Computed values

compound	system	theory	remark	result
elementary step CH3NCH2* → CH2NCH2* + H* on the Ni-terminated (100) surface of δ-Ni2Si (axes b < a < c)	-	harmonic transition-state theory on rev-vdW-DF2	this method missed its lab check on barriers	log10 of the rate constant of the forward reaction in s⁻¹ at 200 °C 6.4; log10 of the rate constant of the forward reaction in s⁻¹ at 300 °C 7.3; log10 of the rate constant of the forward reaction in s⁻¹ at 400 °C 7.9; 300 °C reverse rate constant per site at unit coverages, log10(k/s⁻¹) 9.8; log10 of the reactive sticking coefficient at 300 °C 0.0
the reaction Ru(CH3C(O)CC(CH3)O)(acac)2* → Ru(acac)2* + CH3C(O)CC(CH3)O* on Ru/Si-terminated CsCl-type RuSi(110)	acac: acetylacetonate	harmonic transition-state theory on rev-vdW-DF2	this method missed its lab check on barriers	log10 of the rate constant of the forward reaction in s⁻¹ at 200 °C 7.9; log10 of the rate constant of the forward reaction in s⁻¹ at 300 °C 8.8; log10 of the rate constant of the forward reaction in s⁻¹ at 400 °C 9.4; 300 °C reverse rate constant per site at unit coverages, log10(k/s⁻¹) 5.4